Calculations on CdGeO3 (R32) with DFT-r2SCAN yield a density of 3.34 g/cm3 and an atomisation energy per atom of 4.12 eV per atom. In experiments on CdGeO3 (diopside type, C2/c), the density is 5.7 g/cm³ (direct density measurement).

With DFT-r2SCAN, we obtain for CoIrO6Sr2 (Fm-3m) a density of 7.20 g/cm3, a decomposition energy (negative if stable) of 8 meV atom⁻¹, an atomisation energy per atom of 5.21 eV per atom and a total DOS at the Fermi energy of 0.15 per eV per atom.

With DFT-r2SCAN, we obtain for ReScV (Imma) a density of 9.26 g/cm3, a decomposition energy (negative if stable) of 73 meV atom⁻¹, an atomisation energy per atom of 5.63 eV per atom and a total DOS at the Fermi energy of 1.44 per eV per atom.

With r2SCAN+rVV10, we obtain for Fe2KS2 (I4/mmm) a density of 3.78 g/cm3, a decomposition energy (negative if stable) of 19 meV atom⁻¹ and an atomisation energy per atom of 4.21 eV per atom.

Calculations on Cl7Na3Th (P6_3mc) with r2SCAN+rVV10 yield a density of 3.31 g/cm3, a decomposition energy (negative if stable) of 43 meV atom⁻¹ and an atomisation energy per atom of 4.03 eV per atom.

With DFT-PBE, we obtain for BOsW (Pnma) a density of 17.69 g/cm3, an atomisation energy per atom of 7.90 eV per atom and a total DOS at the Fermi energy of 0.44 per eV per atom.

With r2SCAN+rVV10, we obtain for Br2Cl4Tl2V (Fmmm) a density of 5.32 g/cm3, a decomposition energy (negative if stable) of -1 meV atom⁻¹ and an atomisation energy per atom of 3.27 eV per atom.

With DFT-PBEsol, we obtain for BiPd6Pm (Fm-3m) a density of 12.11 g/cm3 and a total DOS at the Fermi energy of 0.39 per eV per atom.

Calculations on Be2Br11Tl3 (P321) with r2SCAN+rVV10 yield a density of 5.43 g/cm3, a decomposition energy (negative if stable) of 40 meV atom⁻¹ and an atomisation energy per atom of 2.75 eV per atom.

With DFT-r2SCAN, we obtain for Co3HSi (I4/mcm) a density of 7.85 g/cm3, a decomposition energy (negative if stable) of 45 meV atom⁻¹, an atomisation energy per atom of 4.38 eV per atom and a total DOS at the Fermi energy of 0.31 per eV per atom.

With r2SCAN+U, we obtain for MnO6SrTc2 (Pc) a density of 6.15 g/cm3 and a decomposition energy (negative if stable) of 56 meV atom⁻¹.

With r2SCAN+rVV10, we obtain for MnNi2P2 (I4/mmm) a density of 6.17 g/cm3, a decomposition energy (negative if stable) of 129 meV atom⁻¹, an atomisation energy per atom of 4.54 eV per atom and a total DOS at the Fermi energy of 0.34 per eV per atom.